aminated monoclinic HfO2(001), with 3.8 bridging NH2 and 3.8 bridging OH per nm², then modified (NH2 replaced by Cl: 0.9 per nm²), recoil ejection of HfCl from the surface, E_recoil = 17.14 eV applied to HfCl as a whole along the outward surface normal, 5 Hf-O surface bonds, Hf 2.54 Å below the topmost atom, 1.06 nm² cell, 0 K, single trajectory, desorbing fragment = kicked atoms and any ligands dragged along, minus those lost by r2SCAN molecular dynamics (remark: may be off, as the trajectory didn't conserve energy well) -> highest inward force on the departing fragment 4.84 eV/Å, Δz at F_max for the departing fragment 0.79 Å